Calculated properties

AlCoRh2 [#156], (11-20) slab, 5.4 Å thin film by PBEsol → work function φ 4.66 eV
Ba2S8Sn3 [#12] by HSE06 → length of lattice vector a 14.97 Å, unit-cell edge length b 7.677 Å, unit-cell parameter c 6.598 Å
Ta3Mo2Rh [P4/mmm] by r2SCAN → enthalpy of formation -0.31 eV per atom
CoGe4La2Pt [#38] by PBEsol+DMFT → largest screened d-shell local moment in the paramagnetic phase 0.146 μB, largest instantaneous d-electron local moment 1.389 μB, mass enhancement m*/m 1.114